## TiNiGe₂ (Pmn2₁, no. 31), (100) surface, t_film = 7.7 Å
r²SCAN results
work function: 4.42 eV